Calculated properties

a-HfO₂ (6.7 OH/nm²), HfCl4 adsorbed on a full inhibitor layer of (dimethylamino)trimethylsilane (bound by SiMe3(NMe2) + H* → SiC3H9* + C2H7N; 2.5 per nm²), less one molecule per cell,, in-plane cell area 1.19 nm² | optB88-vdW//r2SCAN+rVV10 (remark: not checked against measurements; includes a rearrangement of the surface; one patch of a glass that a learned potential made) | E_ads of the molecule (negative = bound) -2.37 eV
atomic cobalt adsorbed as a layer on Si-terminated CoSi₂(111), slab cell with a surface area of 1.12 nm² | RPBE//rev-vdW-DF2 (remark: not checked against measurements; the surface itself rearranges) | ΔE_f per adsorbate at 23.3 nm^-2 vs. Co(s), mean 0.21 eV